Simulation summary

Zn13Al2 [R-3m], neutral vacant zinc site (Va_Zn) (6-fold site), 30-atom cell, Al-rich by r²SCAN -> formation energy 0.67 eV
PuRu2 [Fd-3m], neutral vacant ruthenium site (Va_Ru), 24-atom cell, Ru-rich by MACE-MPA-0 (machine-learned potential) -> formation energy 1.33 eV
PdAu3 [Pmm2], neutral hydrogen interstitial (H_i), 32-atom cell, Pd-rich by PBEsol -> formation energy 0.01 eV
Ta6Ga5 [P6_3/mmc], neutral vacant gallium site (Va_Ga) (next to 8 Ta), 44-atom cell, Ta-rich by r²SCAN -> formation energy 2.46 eV
RuCo7Si8 [R3], neutral vacant cobalt site (Va_Co) (site 2 of 3), 32-atom cell, from the pure elements by HSE06 (remark: doubtful: it includes the strain energy of another functional's geometry) -> formation energy 0.84 eV
PdF3 [R-3c], neutral Pd vacancy, 32-atom cell, Pd-rich by r²SCAN (remark: doubtful) -> formation energy 4.14 eV
NaSrCuF6 [P312], neutral Sr interstitial, 27-atom cell, from the pure elements by r²SCAN+rVV10 -> formation energy -8.25 eV
Ni2PO5 [Fddd], neutral Ni-on-P antisite, 32-atom cell, from the pure elements by r²SCAN -> formation energy 7.64 eV